## Si₃N₄/Al₀.₂₅Ga₀.₇₅N structure with polar interfaces, Ga atom (bonded to 3 N at 1.99 to 2.03 Å and 1 Si at 2.53 Å; 0.0 Å from the defect's centre; 0.5 Å into the Al0.25Ga0.75N from the interface at the metal face (0001) of Al0.25Ga0.75N) at a Ga dangling bond (backed by three N) (charge -1; 0.5 Å into the Al0.25Ga0.75N from the interface at the metal face (0001) of Al0.25Ga0.75N) in a stack
HSE06 ΔSCF results
remark: atoms' shifts narrowly missed their lab check; one small model of the interface; the defect has rebonded away from its first site
ΔE_B(Ga 2p) with respect to the mean E_B inside the Al₀.₂₅Ga₀.₇₅N without the defect: -0.51 eV

## rhombohedral lanthanum aluminate, zinc at the aluminum position, lowest formation energy configuration for each q
DD-r²SCAN results
remark: rough, as the host's stress is far from linear; the supercell may bias an open shell's anisotropy; not checked against measurements
lowest principal value of the defect elastic dipole, q = +1, Fermi energy at the valence-band maximum (expansion positive): 4.1 eV
intermediate principal value of the force dipole tensor (elastic dipole, positive for dilation of the crystal) in the +1 charge state, E_F at the valence band top: 10.4 eV
largest elastic dipole eigenvalue at charge +1, Fermi energy at the valence-band maximum (positive if the lattice expands): 13.6 eV

## vacuum-separated ZrO₂ (111) slab containing 5 cation planes and constructed from the non-centrosymmetric orthorhombic structure (space group Pca2_1), polar along c, 1 × (2 N in place of 3 O) on each face of the 46 Å² cell
one-shot HSE06 on r²SCAN+rVV10 orbitals and geometries results
remark: not checked against measurements
ionization energy shift with respect to the bare film (referenced to the bulk band edge, average of both faces): -0.93 eV

## rhodium aluminide [Pm3̄m, cubic], stretched along [111], otherwise unconstrained
DFT-r2SCAN results
bond distance r_Rh–Al (bond with the largest elongation, ε_tensile = 0%): 2.578 angstrom
bond distance r_Rh–Al (bond with the largest elongation, ε_tensile = 1%): 2.603 angstrom
bond distance r_Rh–Al (bond with the largest elongation, ε_tensile = 2.5%): 2.642 angstrom
bond distance r_Rh–Al (bond with the largest elongation, ε_tensile = 5%): 2.707 angstrom
bond distance r_Rh–Al (bond with the largest elongation, ε_tensile = 7.5%): 2.771 angstrom
bond distance r_Rh–Al (bond with the largest elongation, ε_tensile = 10%): 2.835 angstrom

## fluorinated α-Al2O3(0001), with 10.2 F per nm², reaction Al(SCH3)2* + F* → Al vacancy + AlF(SCH3)2(g) at a top Al atom (originally bonded to 3 F and 3 O), in a rebuilt form of the surface, 1.37 nm² cell
RPBE//r²SCAN+rVV10 results
remark: not checked against measurements; the surface has many rebuilt forms, and lower ones may exist
E_des(etch product): 3.12 eV

## CNH* → CN* + H* on Si-terminated HfSi(210) (b < c < a)
rev-vdW-DF2 results
remark: this method missed its lab check
reaction barrier measured from the adsorbed reactant: 1.00 eV

## reaction SiH3Cl* → SiH2Cl* + H* on Si-terminated IrSi(011) (axes b < a < c) precovered with 4.4 PF3 per nm², slab cell with a surface area of 1.57 nm²
optB88-vdW//rev-vdW-DF2 results
remark: the same calculation in rev-vdW-DF2 missed its lab check on clean surfaces' barriers; any barrier to entering the layer is left out
apparent activation energy relative to the gas-phase reactant: -0.10 eV

## tetragonal Hf₀.₅Zr₀.₅O₂ in P42/nmc with Si at 3.12% of the cation sites and uncompensated O vacancies at 3.12% of the O sites, fully relaxed Zr₁₆Hf₁₅SiO₆₂ supercell, one special quasi-random structure
r²SCAN+rVV10 results
remark: this method missed its lab check
energy difference from the polar Pca2_1 phase, E − E(Pca2_1): 18.3 meV per formula unit

## tungsten carbide [P6̄m2, hexagonal], V_C–F complex, F adjacent to 6 W and 8 C, including the cost of creating the C vacancy, relative to gas-phase F₂ and pure carbon
r²SCAN+rVV10 on rescaled r²SCAN geometries results
remark: not checked against measurements
dissolution energy neglecting zero-point vibrations: 0.30 eV
heat of solution with the ZPE correction calculated in r2SCAN: 0.33 eV

## bare Co(0001), reaction CCTBA → CO* + C11H10Co2O5* (dissociative adsorption), 0.84 nm² cell
rev-vdW-DF2//r²SCAN+rVV10 results
remark: r2SCAN+rVV10 missed its lab check on barriers; crowded by its periodic images
energy barrier measured from the adsorbed state: 0.46 eV
transition-state energy relative to the separated reactants: -2.23 eV
reverse reaction barrier: 0.46 eV
energetic span δE, max(E_j − E_i) with state j after state i: 0.46 eV

## Al(N(CH₃)₂)2* + RuF₅* → Al(N(CH₃)₂)2F* + RuF₄* on the Al/Ru-terminated RuAl(110) surface
optB88-vdW//rev-vdW-DF2 results
remark: this method puts whole depositions too far uphill
reaction energy for separately adsorbed reactants and products: -2.19 eV

## hydroxylated α-cristobalite SiO₂(101) (single silanols, 4.9 OH/nm²), loss peak (mostly the O-H stretch of OH bonded to Si) in the infrared difference spectrum (after less before, reacting groups only, field normal to the surface, 20 cm-1 line width) of the step O-SiMe3* + AlCl3 → O-AlCl2* + SiMe3Cl (earlier: SiMe3(NMe2) binds at O-H and loses NMe2 as HNMe2), 1.6 nm² per periodic cell
r²SCAN+rVV10 results
remark: such values missed their lab check in r2SCAN+rVV10; the product may have lower forms
ω_harm: 3782 1/cm

## niobium carbide [Fm3̄m, cubic], germanium diffusion via vacancies, occupying the C lattice site, associated with a missing C atom
optB86b-vdW on r²SCAN geometries results
remark: not checked against measurements
vacancy–solute binding energy, positive for attraction: -0.02 eV

## vanadium aluminum carbide [P6₃/mmc, hexagonal], MAX phase, uniaxial tension along [101̄0], all other stress components relaxed
DFT-PBEsol results
true stress at 15% tensile strain: 29.3 GPa
true stress at 17.5% tensile strain: 30.5 GPa
true stress at 20% tensile strain: 31.3 GPa
true stress at 22.5% tensile strain: 32.0 GPa
true stress at 25% tensile strain: 32.2 GPa
true stress at 27.5% tensile strain: 32.2 GPa

## bare GaAs(110) surface, reaction MeOH → OMe* + H* (dissociative adsorption), in-plane supercell area 1.35 nm²
RPBE//r²SCAN+rVV10 results
remark: not checked against measurements
adsorption energy before reaction (negative if bound): -0.31 eV
energy change on going from the separated reactants to the product: 0.56 eV
E_rxn at the most stable site found (product vs. separated reactants): 0.10 eV

## magnesium and tantalum co-doped zinc blende GaN, 4.17 at.% Mg and 2.08 at.% Ta on the cation sublattice, fully relaxed Ga₄₅Mg₂TaN₄₈ supercell, one special quasi-random structure
r²SCAN+rVV10 results
Bader charge of Ga (average): 1.65 e
Bader charge of Ta (average): 2.50 e
Bader charge of Mg (average): 1.69 e
Bader charge of N (average): -1.67 e

## Si-site vacancy in the interface region of SiO₂ on a 4H-SiC(112̄0) substrate, on the 4H-SiC side, 3.8 Å from interface 1, site with 4 C nearest neighbors
DFT-HSE06 results
remark: one site in one model; the defect moves or rebonds away from this site
net spin magnetic moment in charge state +2: 0.00 μ_B
minimum C–C distance across the vacancy (q = +2): 1.51 angstrom

## gaseous GeMeEt, name: ethyl(methyl)germanium
binary-encounter-Bethe (BEB) theory on G0W0 levels//ωB97X-D3(BJ) results
remark: this method missed its lab check
maximum total electron-impact ionization cross section: 13.7 Å²

## a-InGaZnO₄ (cooling rate 270 K/ps), O atom (neighbours Zn at 1.97 Å (which has 4 O), In at 2.07 Å (5 O), Zn at 2.07 Å (4 O), In at 2.20 Å (5 O)), quenched sample no. 5, free of defects, convolved with a 1 eV broadening function, energies calibrated on the observed peak of ZnO
r²SCAN with a full core hole results
remark: such values missed their lab check; a learned potential made the glass
oxygen K-edge photoabsorption onset (defined by σ reaching 0.25 Mb): 531.90 eV
centroid energy of the O K-edge absorption spectrum between 528 and 548 eV: 538.40 eV
energy of the 1st of 3 peaks in the oxygen K-edge X-ray absorption spectrum: 533.6 eV
position of the 2nd of 3 oxygen K-edge absorption peaks: 536.5 eV
oxygen K-edge NEXAFS peak position (3rd peak out of 3): 543.7 eV

## acid dissociation [Ce(C₂H₃O₂)₂(H₂O)₆]⁺ ⇌ [Ce(C₂H₃O₂)₂(OH)(H₂O)₃] + 2 H₂O + H⁺ in water, ligand, in any protonation state: acetate
PBE0-D3(BJ)/SMD//B3LYP-D4 with no outer waters and a literature proton hydration energy results
remark: the same calculation in ωB97M-V/SMD missed its lab check; the method's mean absolute error on like measurements is 4.1 log units
dissociation constant (pKa, 25 °C): 11.2

## luzonite-type Ga₃AlAs₄, tungsten at the aluminum position, ordered alloy
DFT-r2SCAN results
remark: the spin is unsure
unpaired electron count at charge +1: 2
unpaired electron count at charge -1: 0.0
on-site magnetic moment of W in the +1 charge state, integrated over the PAW sphere: 1.58 μ_B

## rock-salt magnesium oxide, pair made of lithium at the magnesium position and nitrogen at the oxygen position, charge 0, spin 1, about C2v symmetry, nucleus: Mg with 5 O at 2.03 to 2.12 Å and 1 N at 2.19 Å, 2.19 Å from the atom with the most spin, mean of 4 alike
DD-PBE0 on HSE06 geometries results
N↑ − N↓ in the atom's Voronoi cell: 0.008 electrons

## p(2×2) asymmetric-dimer phase of clean Si₀.₅Ge₀.₅(100), surface Si atom (bonded to 2 Si and Ge, and to N of the adsorbate; 0.7 Å below the adsorbate-free surface's top heavy atom) beside intact adsorbed N2H4, adsorbed at a surface density of 0.82 × 10¹⁴ per cm²
PBEsol ΔSCF on r²SCAN+rVV10 geometries results
remark: one random arrangement of the alloy
BE(Si 2p3/2) relative to E_vac of the surface prior to adsorption (single-line experimental calibration): 104.80 eV
Si 2p3/2 BE shift from the substrate signal: 0.51 eV

## the reaction CF3C(O)2CHC(CF3)O* → CF3C(O)2CC(CF3)O* + H* on Ir(100)
harmonic transition-state theory on optB88-vdW//rev-vdW-DF2 results
remark: the same calculation in rev-vdW-DF2 missed its lab check on barriers
200 °C forward rate constant, log10(k/s⁻¹): 7.0
300 °C forward rate constant, log10(k/s⁻¹): 8.1
400 °C forward rate constant, log10(k/s⁻¹): 8.8
log10 k_b (s⁻¹ per site, unit coverages) at 300 °C: 5.8